formula, system, method, remark, result
pristine Cu(111), "reaction Ta(NMe2)5 → C10H29N5Ta* + H* (by C-H scission; Ta(NMe2)5 = pentakis(dimethylamido)tantalum) at a full inhibitor layer of acetic acid (bound by AcOH → C2H3O2* + ½ H2; 6.7 per nm²), 1.48 nm² supercell, gas pressure 10 Pa", transition-state theory on rev-vdW-DF2//r²SCAN+rVV10, "not checked against measurements; a higher saddle may lie on the way; a product has no bond to the surface, and might desorb; assumes that the H is carried off; the inhibitors move aside, over an unknown barrier; with estimated vibrations", "log10 of the net rate per site in s⁻¹, ignoring competing reactions (150 °C) -30.7; log10 of the net rate per site in s⁻¹, ignoring competing reactions (250 °C) -25.2; log10 of the net rate per site in s⁻¹, ignoring competing reactions (350 °C) -21.4"
baddeleyite (ZrO2), "Fe_Zr, charge-state-specific ground-state geometry", HSE06, the supercell may bias an open shell's anisotropy; not checked against measurements, "slope of the formation energy with tensile biaxial strain in the (001) plane (charge -1, Fermi level at the valence band top) 36 meV/%; slope of the formation energy with tensile strain under uniaxial stress along [100] (charge -1, Fermi level at the valence band top) -18 meV/%"
"nitrogen-on-oxygen substitutional defect in InGaZnO4 (amorphous, low density, 5.24 g/cm³)", O site originally coordinated by two Ga at 1.86 and 1.88 Å and one Zn at 2.04 Å, HSE06, "a learned potential made the glass; not checked against measurements, and a related check on crystals missed; the RPA puts such levels lower in energy; one site in one model", transition level below conduction band (+1/-1) 1.00 eV
bare Mo(110) surface, "O atom (in CH3O; bonded to C, and to 3 Mo of the surface) of reacted Si(nPr)(OMe)3 (split into C5H13O2Si (on Mo) and CH3O (on Mo)), surface concentration Γ = 0.65 nm⁻²", r²SCAN ΔSCF on r²SCAN+rVV10 geometries, "its lab check passed, but had no case like this; other products may be lower", "core-level O 1s binding energy (from the Fermi level, calibrated to one measured line) 532.08 eV"
amorphous Al2O3 with 7.2 OH per nm², "reaction [C5H7O2]* + HfCl4 → Cl* + [C5H7O2]HfCl3* at a full inhibitor layer of acetylacetone (enol) (bound by Hacac + OH* → C5H7O2* + H2O; 3.6 per nm²), 1.11 nm² cell, gas at 10 Pa", transition-state theory on rev-vdW-DF2//r²SCAN+rVV10, "not checked against measurements; a product has no bond to the surface, and might desorb; an unconfirmed saddle; one patch of a glass that a learned potential made; the slab has a lower form; with estimated vibrations", "log10 of the net rate per site in s⁻¹, ignoring competing reactions (150 °C) -3.4; log10 of the net rate per site in s⁻¹, ignoring competing reactions (250 °C) -0.6; log10 of the net rate per site in s⁻¹, ignoring competing reactions (350 °C) -0.3"
an adlayer of NO on Si/Ti-terminated C54-TiSi2(131) (axes a < b < c), 1.11 nm² cell, harmonic free energies on rev-vdW-DF2, "not checked against measurements; rough, and ignores reactions; a lower bound, as no denser layer was counted", "equilibrium coverage (200 °C, under 10 Pa of NO) 10.9 per nm²; equilibrium coverage (300 °C, under 10 Pa of NO) 7.2 per nm²; equilibrium coverage (400 °C, under 10 Pa of NO) 7.2 per nm²"
NH3 adsorbed on Ru(0001) precovered with 2.5 acac per nm², "1.59 nm² cell, acac: acetylacetonate", optB88-vdW//rev-vdW-DF2, the same calculation in rev-vdW-DF2 missed its lab check on clean surfaces, adsorption energy (negative if bound) -1.51 eV
substitutional Cl at a top-layer Al site of the Al-terminated γ-TiAl(110) surface, "Miller indices refer to the four-atom cell, Cl relaxes away from the lattice site", rev-vdW-DF2, this method missed its lab check on pure metals, "substitution energy (Cl taken from gaseous HCl minus ½ H2, Al returned to solid Al) -0.47 eV; segregation energy (from the like site 5.5 Å deep, negative if this site is favored) -2.65 eV"